Simulation summary

The etch step (*N)2(*NH)GeF + HF(g) → (*N)2GeF2···*NH2 (HF adding across the Ge-N back bond (to *NH); Ge in place of the reacting Si atom) on β-Si3N4(0001) (NH2: 6.0 nm⁻², NH: 6.0 nm⁻²) (1.50 nm² surface cell) was studied in HSE06-D3(BJ)//r²SCAN+rVV10 (remark: not checked against measurements), where its energy of adsorption before reaction (negative = favourable) equals -0.71 eV and its reaction energy ΔEr (product relative to isolated reactants) equals 0.01 eV.

The reaction O-H* + SiH2(NEt2)2 → O-SiH2(NEt2)* + HNEt2 (first ligand exchange) on α-cristobalite SiO2(101) with 4.9 single silanols per nm² (1.63 nm² cell) was studied in rev-vdW-DF2//r²SCAN+rVV10 (remark: not checked against measurements), where its ΔE_ads before reaction (negative if bound) equals -0.96 eV, its reaction energy with both reactants and products at infinite separation equals -0.90 eV, its reaction energy at the most stable site found, from separated reactants to separated products equals -1.06 eV, its reaction energy to the adsorbed product state, referenced to the separated reactants, before desorption equals -1.26 eV and its E_des (product) equals 0.36 eV.

The etch step (*Si)2(*SiH)GeF + HF(g) → (*Si)2GeF2 + *SiH2 (HF breaking the Ge-Si dimer bond) on Si0.5Ge0.5(100)-(2×1) surface, each dimer atom capped by one H (initial bond lengths at one Ge site: Ge–F 1.76 Å, Ge–Si 2.40, 2.41, 2.45 Å, cell area 1.22 nm²) was studied in rev-vdW-DF2//r²SCAN+rVV10 (remark: not checked against measurements; one random arrangement of the alloy), where its adsorption energy of the reactant in the initial state, negative when bound equals -0.42 eV and its ΔE from the separated reactants to the product equals -0.64 eV.

The reaction C2H2(g) → C2H2* (addition to dangling bonds; one C atom bonds to the bare site) at a bare C atom on otherwise H-terminated diamond (111) surface (H bonded to a neighbouring C, A = 0.88 nm² per cell) was studied in rev-vdW-DF2//r²SCAN+rVV10 (remark: not checked against measurements), where its ΔE_ads before reaction (negative if bound) equals -0.21 eV and its ΔE_rxn from the separated reactants to the product equals -0.95 eV.